| Compound | Symmetry | Case | Method | Remark | Result |
|---|---|---|---|---|---|
| hcp Hf | P63/mmc | +4.5% shear strain between [0001] and [11-20] | PET-OMAD-S (machine-learned potential) | - | strain energy 5.057 meV/atom; stress in shear 1.655 GPa |
| boron nitride | Fmm2, No. 42 | (010) in-plane biaxial strain of +1%, no out-of-plane cell relaxation | vdW-DF-cx | - | strain energy 5.854 meV/atom; ⟨σ∥⟩ (tension positive) 10.41 GPa |
| ordered Si₀.₅Ge₀.₅ | P-6m2, No. 187 | biaxial ε∥ = -2.4%, (10-10) plane | Tersoff (force field) | - | strain energy 14.89 meV/atom; ⟨σ∥⟩ (tension positive) -4.811 GPa |
| ordered AlP₀.₅As₀.₅ | P-4m2, No. 115 | (001) in-plane biaxial strain of +4.5%, no out-of-plane cell relaxation | DFT-LDA | - | strain energy 44.75 meV/atom; ⟨σ∥⟩ (tension positive) 6.881 GPa |
| cubic BAs | F-43m | -1.5% biaxial strain in the (001) plane | PET-OMat-S (machine-learned potential) | - | strain energy 6.164 meV/atom; ⟨σ∥⟩ (tension positive) -4.729 GPa |
| ordered Sc₀.₅Al₀.₅N | R3m, No. 160 | uniaxially strained by +0.5% along [1-100] | SevenNet-0+D3(BJ) (machine-learned potential) | - | strain energy 0.192 meV/atom; axial stress under uniaxial loading (tensile positive) 0.991 GPa |
| stishovite (silica) | - | uniaxially strained by +1% along [110] | PBEsol+D3(BJ) | - | strain energy 1.466 meV/atom; axial stress under uniaxial loading (tensile positive) 5.843 GPa |
| antifluorite magnesium silicide | - | uniaxial [111] strain of +3%, laterally clamped | PET-OMAD-S (machine-learned potential) | - | strain energy 6.021 meV/atom; axial stress under uniaxial loading (tensile positive) 2.956 GPa |
| titanium nitride | - | uniaxially strained by +1% along [111] | SevenNet-l3i5 (machine-learned potential) | - | strain energy 0.990 meV/atom; axial stress under uniaxial loading (tensile positive) 3.333 GPa |
| L12 MgAg₃ | - | (001) in-plane biaxial strain of -2.4%, no out-of-plane cell relaxation | r²SCAN | doubtful | strain energy 12.50 meV/atom |
| CaF2 | Fm-3m | +1.5% biaxial strain in the (001) plane | DFT-LDA | - | strain energy 3.605 meV/atom; ⟨σ∥⟩ (tension positive) 2.901 GPa |
| galena (lead sulfide) | Fm-3m, No. 225 | biaxial ε∥ = +1.5%, (111) plane | GGA-PBEsol | - | strain energy 2.830 meV/atom; ⟨σ∥⟩ (tension positive) 1.201 GPa |
| rutile germanium dioxide | P4₂/mnm, No. 136 | (100) in-plane biaxial strain of +4.5%, no out-of-plane cell relaxation | optB86b-vdW | - | strain energy 59.22 meV/atom; ⟨σ∥⟩ (tension positive) 20.48 GPa |
| AlBN₂ | P3m1, No. 156 | biaxial ε∥ = -1.2%, (10-10) plane | GGA-PBE | - | strain energy 4.082 meV/atom; ⟨σ∥⟩ (tension positive) -6.372 GPa |
| hcp osmium | - | biaxial ε∥ = +0.8%, (0001) plane | SevenNet-0 (machine-learned potential) | - | strain energy 2.185 meV/atom; ⟨σ∥⟩ (tension positive) 3.198 GPa |
| ordered In₀.₅Ga₀.₅N | P-4m2, No. 115 | uniaxially strained by -1.2% along [001] | GFN1-xTB (tight binding) | - | strain energy 0.464 meV/atom; axial stress under uniaxial loading (tensile positive) -0.831 GPa |
| cubic aluminum phosphide | - | (001) in-plane biaxial strain of -4.5%, no out-of-plane cell relaxation | GGA-PBE | - | strain energy 53.91 meV/atom; ⟨σ∥⟩ (tension positive) -10.08 GPa |
| B3 zinc oxide | - | (001) in-plane biaxial strain of +2%, no out-of-plane cell relaxation | Tersoff (force field) | - | strain energy 8.813 meV/atom; ⟨σ∥⟩ (tension positive) 5.714 GPa |
| TaGa3 | I4/mmm | +2.4% biaxial strain in the (001) plane | PET-MAD-S 1.6 (machine-learned potential) | - | strain energy 14.21 meV/atom; ⟨σ∥⟩ (tension positive) 5.881 GPa |
| antifluorite sodium selenide | - | biaxial ε∥ = -2%, (110) plane | PET-OMat-S (machine-learned potential) | - | strain energy 2.927 meV/atom; ⟨σ∥⟩ (tension positive) -0.920 GPa |
| indium phosphide | - | uniaxial [110] strain of +2.4%, laterally clamped | GFN1-xTB (tight binding) | - | strain energy 4.983 meV/atom; axial stress under uniaxial loading (tensile positive) 2.462 GPa |
| ZnAl2O4 spinel | Fd-3m | +2.4% uniaxial strain along [001] | PET-OMat-S (machine-learned potential) | - | strain energy 3.161 meV/atom; axial stress under uniaxial loading (tensile positive) 4.211 GPa |
| zinc-blende GaAs | F-43m | +2.25% shear strain between [110] and [001] | GFN1-xTB (tight binding) | - | strain energy 1.341 meV/atom; stress in shear 0.813 GPa |
| cubic antiperovskite Ca₃NSb | - | uniaxial [001] strain of +3.6%, laterally clamped | GGA-PBE | - | strain energy 10.25 meV/atom; axial stress under uniaxial loading (tensile positive) 3.776 GPa |